| formula | symmetry | system | functional | remark | result |
|---|---|---|---|---|---|
| an isolated pair of neutral F and Mn atoms | - | lowest electronic state found, spin-unrestricted | scalar-relativistic Hartree-Fock | unlike r2SCAN's | number of unpaired electrons (n_α − n_β) at r = 0.45 Å 2; number of unpaired electrons (n_α − n_β) at r = 0.5 Å 2; number of unpaired electrons (n_α − n_β) at r = 0.8 Å 2; number of unpaired electrons (n_α − n_β) at r = 1.4 Å 6 |
| gas-phase dissociative ionization e⁻ + HfBr(NMe2)2 → HfBr(NMe2)⁺ + NMe2 + 2 e⁻ | - | - | B2GP-PLYP-D3(BJ)//ωB97X-D3(BJ) | not checked against measurements | 0 K thermochemical limit for the reaction 10.40 eV |
| single Sn-for-Ti substitution 1.8 Å under the terminating Si plane of C54 TiSi2(111) | - | off-site relaxation of Sn, indices for a cell with a < b < c | BEEF-vdW on rescaled rev-vdW-DF2 geometries | the same calculation in rev-vdW-DF2 missed its lab check on pure metals; the clean surface is partly reconstructed; metastable, as the impurity lies lower away from the site | E_sub (Sn replacing Ti, solid α-Sn and solid Ti references) 3.43 eV; energy of segregation from the corresponding site 4.7 Å deep to this site (negative if favorable) -1.31 eV |
| NCO⁺ + Si(NCO)3 + 2e⁻ fragmentation channel of gas-phase Si(NCO)4 under electron impact | - | - | B2GP-PLYP-D3(BJ)//ωB97X-D3(BJ) | not checked against measurements | 0 K thermochemical limit for the reaction 17.14 eV |
| α-cristobalite SiO2(101) (Si-H coverage 4.9 nm⁻²) | - | aniline adsorbed, surface cell area 1.63 nm² | rev-vdW-DF2//r2SCAN+rVV10 | not checked against measurements | molecular E_ads, negative for exothermic adsorption -0.42 eV |
| transition state of the gas-phase reaction Hf(CH3O)3Cp + HOSiH2OSiH2OH → Hf(OSiH2OSiH2OH)(CH3O)2Cp + CH3OH | - | singlet path; path: direct proton transfer from the second OH; second reactant: a molecular model of a pair of neighbouring silanols; surface modeled: silica | ωB97X-D3(BJ) | - | Hf···O separation in the bond undergoing cleavage 2.24 angstrom; MBO(Hf–O) for the breaking bond 0.51; H-O distance (shorter breaking bond) 1.00 Å; H-O Mayer bond order (shorter breaking bond) 0.79; H-O distance (longer breaking bond) 1.10 Å; H-O Mayer bond order (longer breaking bond) 0.59 |
| bixbyite In2O3 | Ia-3 | interstitial O, net spin 1 μB at charge +1 and 0 μB at charge 0 | DFT-r2SCAN | the host also self-traps holes; such energies were too low in their lab check | vertical photoionization energy for hole emission from charge state +1 1.43 eV |
| interstitially incorporated K in amorphous Zr2Al2O7 | - | charge q = +1, E_F − E_VBM = E_g/2, mean of the per-cell minimum-energy sites | HSE06 on r2SCAN geometries | not checked against measurements; a learned potential made the glass | dissolution energy with respect to a free K atom -1.60 eV |